With r2SCAN+rVV10, we obtain for hafnium zirconium iodide (HfZrI4) (P2/m) a calculated density of 7.01 g/cm³, an energy relative to the most stable decomposition products of 206 meV/atom, an atomisation energy per atom of 3.84 eV/atom and a total DOS at the Fermi energy of 0.46 per eV per atom.

Calculations on intermetallic TiNi2Cd (Fm-3m) with r2SCAN meta-GGA yield a bulk modulus K of 161 GPa.